Relaxed structures from a DFT study of the reaction Ni(EtCp)2* → Ni(cyclo[C(CHCH3)CHCHCHCH])(EtCp)* + H* on Ni/Si-terminated NiSi(111) precovered with 5.2 Cl per nm²

They can include metastable forms and reference structures, such as a clean host or a free molecule. Learned potentials proposed many of the starting structures, and made any amorphous part.

A slab (Cl8Ni56Si64), relaxed in rev-vdW-DF2 with the first 68 atoms held:
128
Lattice="12.7812 0 0 -2.3901 12.0786 0 0 0 27.5" pbc="T T F"
Si 12.391 1.375 6
Si 5.402 4.395 6
Si 11.195 7.415 6
Si 4.207 10.434 6
Ni 7.761 0.351 6.214
Ni 0.773 3.371 6.214
Ni 6.566 6.391 6.214
Ni -0.422 9.41 6.214
Si 2.795 2.331 6.349
Si 8.588 5.351 6.349
Si 1.6 8.37 6.349
Si 7.393 11.39 6.349
Si 8.068 2.721 6.425
Si 1.08 5.741 6.425
Si 6.873 8.76 6.425
Si -0.115 11.78 6.425
Ni 10.09 1.681 6.56
Ni 3.102 4.701 6.56
Ni 8.895 7.721 6.56
Ni 1.907 10.74 6.56
Si 5.46 0.657 6.774
Si 11.253 3.677 6.774
Si 4.265 6.697 6.774
Si 10.058 9.716 6.774
Ni 4.741 2.824 7.511
Ni 10.534 5.844 7.511
Ni 3.546 8.863 7.511
Ni 9.339 11.883 7.511
Ni 1.213 1.257 7.78
Ni 7.007 4.277 7.78
Ni 0.018 7.296 7.78
Ni 5.811 10.316 7.78
Si 7.483 0.404 8.517
Si 0.494 3.424 8.517
Si 6.288 6.443 8.517
Si -0.701 9.463 8.517
Ni 8.646 2.4 8.731
Ni 1.658 5.42 8.731
Ni 7.451 8.439 8.731
Ni 0.463 11.459 8.731
Si 10.668 1.36 8.866
Si 3.16 1.75 8.942
Si 3.68 4.379 8.866
Si 8.953 4.77 8.942
Si 9.473 7.399 8.866
Si 1.965 7.789 8.942
Si 2.485 10.419 8.866
Si 7.758 10.809 8.942
Ni 5.182 0.71 9.077
Ni 10.975 3.73 9.077
Ni 3.987 6.749 9.077
Ni 9.78 9.769 9.077
Si 6.345 2.706 9.291
Si -0.643 5.725 9.291
Si 5.15 8.745 9.291
Si -1.838 11.765 9.291
Ni -0.167 1.853 10.028
Ni 5.627 4.873 10.028
Ni -1.362 7.892 10.028
Ni 4.432 10.912 10.028
Ni 9.087 0.286 10.296
Ni 2.099 3.305 10.296
Ni 7.892 6.325 10.296
Ni 0.903 9.345 10.296
Si 8.368 2.453 11.033
Si 1.38 5.472 11.033
Si 7.173 8.492 11.033
Si 0.185 11.512 11.033
Ni 3.744 1.432 11.229
Ni 9.534 4.456 11.196
Ni 8.346 10.501 11.187
Ni 2.546 7.505 11.278
Si 5.783 0.407 11.409
Si 11.535 3.386 11.418
Si 4.037 3.802 11.445
Si 4.578 6.433 11.421
Si 9.823 6.839 11.449
Si 10.354 9.438 11.423
Si 2.852 9.87 11.396
Si 11.028 0.792 11.459
Ni -0.957 5.744 11.523
Ni -2.124 11.792 11.539
Ni 6.088 2.765 11.581
Ni 4.902 8.798 11.617
Si 1.445 1.728 11.788
Si 7.246 4.756 11.777
Si 0.231 7.754 11.763
Si 6.058 10.793 11.762
Ni 0.636 3.935 12.667
Ni 6.503 6.964 12.66
Ni -0.567 9.992 12.718
Ni 7.624 0.916 12.782
Ni 2.935 5.354 12.836
Ni 1.793 11.414 12.833
Ni 9.95 2.349 12.869
Ni 8.758 8.391 12.857
Si 9.293 4.45 13.541
Si 8.113 10.483 13.541
Ni 11.578 0.475 13.649
Si 3.436 1.376 13.614
Ni 10.377 6.504 13.638
Si 2.14 7.402 13.636
Ni 3.281 9.453 13.566
Ni 4.512 3.483 13.662
Si -0.363 5.588 13.82
Ni 6.872 4.686 13.946
Ni -0.151 7.779 13.941
Ni 5.692 10.594 13.906
Si -1.56 11.638 13.871
Ni 1.099 1.743 13.983
Si 6.395 2.366 13.996
Si 4.876 5.818 13.985
Si 11.834 2.757 14.14
Si 5.065 8.235 14.08
Si 3.669 11.73 14.134
Si 10.598 8.801 14.158
Si 9.363 0.526 14.275
Si 2.344 3.596 14.27
Si 8.178 6.627 14.278
Si 1.141 9.699 14.264
Cl 7.178 3.279 15.852
Cl 5.851 9.241 15.87
Cl 11.621 3.429 16.14
Cl 10.255 9.444 16.142
Cl 5.831 0.025 16.2
Cl 9.344 0.677 16.346
Cl 0.885 9.919 16.313
Cl 8.053 6.758 16.353
